| crystal | symmetry | theory | result |
|---|---|---|---|
| Al5P2As3 | No. 119 | GFN1-xTB (tight binding) | elastic constant C44 41.91 GPa; Poisson's ratio (Hill average) 0.301; Vickers hardness (empirical estimate) 4.765 GPa; longitudinal speed of sound in a polycrystal 5.839 km/s; transverse speed of sound in a polycrystal 3.115 km/s; elastic Debye temperature 372.4 K |
| KHF2 | P63/mmc | r²SCAN | elastic constant C44 1.38 GPa; longitudinal speed of sound in a polycrystal 3.961 km/s |